Formula & Space group & System & Functional & Magnetic moment of Pd in the lowest-energy state [μB] & Defect relaxation volume in the ground state [Å³] & Shortest Pd-Ti distance in the lowest-energy state [Å] \\
\hline
Ti & P6$_{3}$/mmc, no. 194 & migration of the Pd interstitial & r2SCAN & 0 & 16.9 & 2.35 \\